AM05 gives titanium orthosilicate (space group I-4m2, tetragonal) (remark: doubtful) a m_e* of 1.07 m₀.
DFT (PBEsol) gives Cs4Au2AsP (space group Amm2, orthorhombic) (-1.6% uniaxial deformation along [100]) a m_e* of 0.36 m₀.
HSE06+D3 predicts that C4O2Se4 (space group P2_1/c, monoclinic) has a m_e* of 2.40 m₀.
r²SCAN+D3(BJ) predicts that C12F8AuN5O3 (space group C2) (remark: doubtful) has a m_e* of 4.84 m₀.
PBEsol+U+SOC gives cubic YOH (space group F-43m) a m_e* of 0.61 m₀.
TM gives BaPbPCl (space group R3m, rhombohedral) a m_e* of 0.30 m₀.
DFT (PBEsol) predicts that Mg2AsBiO6 (space group R3, rhombohedral) has a m_e* of 0.73 m₀.
hybrid DFT (HSE06) gives Nb2MoO8 (space group Cmm2, orthorhombic) (under 7.5 GPa) a m_e* of 1.35 m₀.
rev-vdW-DF2 predicts that arsenic anhydride (space group P6_3/mmc, hexagonal) has a m_e* of 0.47 m₀.
r²SCAN+D3(BJ) predicts that Al3GaGe4Se4 (space group C2/m, monoclinic) has a m_e* of 0.24 m₀.
DFT (r2SCAN) predicts that CsHgGaF6 (space group P312, trigonal) has a m_e* of 0.79 m₀.
DFT (r2SCAN) predicts that In5AlP6 (space group Pm, monoclinic) (+1.5% isotropic strain within the (010) plane) has a m_e* of 0.10 m₀.
DFT (r2SCAN) predicts that Ac2NOCl (space group P3m1, trigonal) has a m_e* of 0.35 m₀.
DFT (r2SCAN) predicts that Sn2ZrO4 (space group P4_2/mbc, tetragonal) has a m_e* of 0.46 m₀.
DFT (PBEsol) predicts that spinel zinc gallium oxide (space group Fd-3m, cubic) has a m_e* of 0.23 m₀.
SCAN gives Sn3PtS7Te (space group R3m, rhombohedral) (+3% uniaxial deformation along [0001]) a m_e* of 0.58 m₀.